Computed values

## free pair of neutral silicon and germanium atoms, unrestricted formalism, lowest electronic state obtained
scalar-relativistic r2SCAN results
net number of unpaired spins (1.1 Å apart): 0.00
net number of unpaired spins (1.2 Å apart): 0.00
net number of unpaired spins (1.3 Å apart): 0.00
net number of unpaired spins (1.4 Å apart): 0.00
net number of unpaired spins (1.5 Å apart): 0.00
net number of unpaired spins (1.6 Å apart): 0.00

## free pair of neutral technetium and iodine atoms, unrestricted formalism, lowest electronic state obtained
scalar-relativistic CCSD(T) results
remark: unlike r2SCAN's
net number of unpaired spins (1.5 Å apart): 0.00
net number of unpaired spins (1.6 Å apart): 4

## free pair of neutral helium and oxygen atoms, unrestricted formalism, lowest electronic state obtained
scalar-relativistic r2SCAN results
net number of unpaired spins (0.25 Å apart): 0.00
net number of unpaired spins (0.3 Å apart): 0.00
net number of unpaired spins (0.35 Å apart): 0.00
net number of unpaired spins (0.4 Å apart): 0.00
net number of unpaired spins (0.45 Å apart): 0.00
net number of unpaired spins (0.5 Å apart): 0.00

## free pair of neutral aluminum and rhenium atoms, unrestricted formalism, lowest electronic state obtained
scalar-relativistic r2SCAN results
net number of unpaired spins (1.4 Å apart): 4
net number of unpaired spins (1.5 Å apart): 4
net number of unpaired spins (1.6 Å apart): 4
net number of unpaired spins (1.8 Å apart): 4
net number of unpaired spins (2 Å apart): 4

## an isolated pair of neutral Ti and La atoms, lowest electronic state found, spin-unrestricted
scalar-relativistic PBE0 results
remark: unlike r2SCAN's
net number of unpaired spins (2.2 Å apart): 1

## an isolated pair of neutral Se and Xe atoms, lowest electronic state found, spin-unrestricted
scalar-relativistic Hartree-Fock results
remark: unlike r2SCAN's
net number of unpaired spins (0.35 Å apart): 2
net number of unpaired spins (0.45 Å apart): 2
net number of unpaired spins (0.5 Å apart): 6
net number of unpaired spins (0.7 Å apart): 4
net number of unpaired spins (2.6 Å apart): 2

## free pair of neutral carbon and aluminum atoms, unrestricted formalism, lowest electronic state obtained
scalar-relativistic CCSD(T) results
remark: unlike r2SCAN's
net number of unpaired spins (1.5 Å apart): 3

## free pair of neutral tellurium and lutetium atoms, unrestricted formalism, lowest electronic state obtained
scalar-relativistic ωB97M-V results
remark: unlike r2SCAN's
net number of unpaired spins (1 Å apart): 1
net number of unpaired spins (1.3 Å apart): 1

## free pair of neutral hafnium and tungsten atoms, unrestricted formalism, lowest electronic state obtained
scalar-relativistic r2SCAN results
net number of unpaired spins (1.6 Å apart): 2
net number of unpaired spins (1.8 Å apart): 2
net number of unpaired spins (2.2 Å apart): 4

## free pair of neutral germanium and rhenium atoms, unrestricted formalism, lowest electronic state obtained
scalar-relativistic LDA results
remark: unlike r2SCAN's
net number of unpaired spins (1.3 Å apart): 1

## an isolated pair of neutral Mg and Y atoms, lowest electronic state found, spin-unrestricted
scalar-relativistic r2SCAN results
remark: spin-contaminated, so the true ground state's may differ
net number of unpaired spins (1.8 Å apart): 1
net number of unpaired spins (2 Å apart): 1
net number of unpaired spins (2.2 Å apart): 1
net number of unpaired spins (3 Å apart): 1

## free pair of neutral selenium and tantalum atoms, unrestricted formalism, lowest electronic state obtained
scalar-relativistic r2SCAN results
net number of unpaired spins (0.8 Å apart): 1
net number of unpaired spins (0.9 Å apart): 1
net number of unpaired spins (1 Å apart): 1
net number of unpaired spins (1.1 Å apart): 1
net number of unpaired spins (1.2 Å apart): 3
net number of unpaired spins (1.3 Å apart): 3

## free pair of neutral cesium and lanthanum atoms, unrestricted formalism, lowest electronic state obtained
scalar-relativistic PBE0 results
remark: unlike r2SCAN's
net number of unpaired spins (1.8 Å apart): 2
net number of unpaired spins (2.8 Å apart): 2
net number of unpaired spins (3 Å apart): 2

## free pair of neutral magnesium and gallium atoms, unrestricted formalism, lowest electronic state obtained
scalar-relativistic CCSD(T) results
remark: unlike r2SCAN's
net number of unpaired spins (1.8 Å apart): 1

## free pair of neutral chlorine and yttrium atoms, unrestricted formalism, lowest electronic state obtained
scalar-relativistic ωB97M-V results
remark: unlike r2SCAN's
net number of unpaired spins (1.1 Å apart): 2
net number of unpaired spins (1.2 Å apart): 2
net number of unpaired spins (1.3 Å apart): 0.00

## free pair of neutral aluminum and silver atoms, unrestricted formalism, lowest electronic state obtained
scalar-relativistic r2SCAN results
net number of unpaired spins (0.2 Å apart): 0.00
net number of unpaired spins (0.25 Å apart): 0.00
net number of unpaired spins (0.3 Å apart): 0.00
net number of unpaired spins (0.35 Å apart): 2
net number of unpaired spins (0.4 Å apart): 2
net number of unpaired spins (0.45 Å apart): 2